| Compound | Space group | Theory | Result |
|---|---|---|---|
| SnZrI4Cl2 | P-1 | PET-OMAD-S (machine-learned potential) | G_Hill 8.15 GPa; modulus of elasticity (Hill average) 20.32 GPa; highest Γ-point phonon frequency of the simulation cell 263.0 cm^-1; ΔH_mix relative to SnZrCl6 (R-3) and SnZrI6 (R-3) 15.00 meV atom⁻¹; Voigt-Reuss-Hill Poisson ratio ν_VRH 0.247; polycrystalline longitudinal elastic wave velocity vl 2.296 km s⁻¹ |
| SrLa | P-6m2 | PET-OMat-S (machine-learned potential) | G_Hill 7.81 GPa; modulus of elasticity (Hill average) 20.27 GPa; C11 27.81 GPa; C12 15.93 GPa; C13 7.59 GPa; C33 32.37 GPa |
| half-Heusler HfIrBi | - | PBEsol | G_Hill 60.15 GPa; modulus of elasticity (Hill average) 159.5 GPa; C11 234.9 GPa; C12 111.4 GPa; C44 59.10 GPa; Voigt-Reuss-Hill Poisson ratio ν_VRH 0.326 |
| TiOs2Sn | Fm-3m | PET-MAD-S 1.6 (machine-learned potential) | G_Hill 144.5 GPa; modulus of elasticity (Hill average) 357.8 GPa; C11 431.7 GPa; C12 125.4 GPa; C44 139.0 GPa; Voigt-Reuss-Hill Poisson ratio ν_VRH 0.238 |
| Au3Pd2 | I4/mmm, tetragonal | EAM (force field) | G_Hill 36.00 GPa; modulus of elasticity (Hill average) 101.1 GPa; C11 235.4 GPa; C12 130.7 GPa; C13 163.7 GPa; C33 200.6 GPa |
| In3P2As | Imm2, orthorhombic | GFN1-xTB (tight binding) | G_Hill 21.26 GPa; modulus of elasticity (Hill average) 57.25 GPa; Voigt-Reuss-Hill Poisson ratio ν_VRH 0.347; hardness (Vickers, empirical estimate) 3.210 GPa; polycrystalline longitudinal elastic wave velocity vl 4.287 km s⁻¹; transverse acoustic velocity vT in polycrystalline form 2.076 km s⁻¹ |
| CuGaSn | F-43m | PET-OMAD-S (machine-learned potential) | G_Hill 15.45 GPa; modulus of elasticity (Hill average) 43.29 GPa; C11 103.4 GPa; C12 57.81 GPa; C44 11.86 GPa; Voigt-Reuss-Hill Poisson ratio ν_VRH 0.401 |
| Hf3Ru2Ni | P4/mmm, tetragonal | PET-OMat-S (machine-learned potential) | G_Hill 70.33 GPa; modulus of elasticity (Hill average) 186.1 GPa; C11 301.5 GPa; C12 106.3 GPa; C13 129.0 GPa; C33 250.5 GPa |
| YInSi2O7 | C2 | SevenNet-0+D3(BJ) (machine-learned potential) | G_Hill 55.44 GPa; modulus of elasticity (Hill average) 146.9 GPa; highest Γ-point phonon frequency of the simulation cell 1058 cm^-1; Voigt-Reuss-Hill Poisson ratio ν_VRH 0.325; polycrystalline longitudinal elastic wave velocity vl 6.938 km s⁻¹; transverse acoustic velocity vT in polycrystalline form 3.533 km s⁻¹ |
| Cs6Au2IBr3 | C2 | PET-OMat-S (machine-learned potential) | G_Hill 4.56 GPa; modulus of elasticity (Hill average) 11.63 GPa; highest Γ-point phonon frequency of the simulation cell 74.76 cm^-1; ΔH_mix relative to Cs3AuI2 (Immm) and Cs3AuBr2 (Immm) 1.986 meV atom⁻¹; Voigt-Reuss-Hill Poisson ratio ν_VRH 0.274; polycrystalline longitudinal elastic wave velocity vl 1.890 km s⁻¹ |
| HfZrTiMnAl3 | P3m1, trigonal | SevenNet-l3i5 (machine-learned potential) | G_Hill 46.16 GPa; modulus of elasticity (Hill average) 122.3 GPa; highest Γ-point phonon frequency of the simulation cell 522.1 cm^-1; Voigt-Reuss-Hill Poisson ratio ν_VRH 0.325; polycrystalline longitudinal elastic wave velocity vl 5.377 km s⁻¹; transverse acoustic velocity vT in polycrystalline form 2.739 km s⁻¹ |
| ScTaIr2 | Cmmm | MACE-MPA-0 (machine-learned potential) | G_Hill 74.18 GPa; modulus of elasticity (Hill average) 199.5 GPa; Voigt-Reuss-Hill Poisson ratio ν_VRH 0.345; polycrystalline longitudinal elastic wave velocity vl 4.501 km s⁻¹; transverse acoustic velocity vT in polycrystalline form 2.189 km s⁻¹; θD from the mean sound velocity 288.4 K |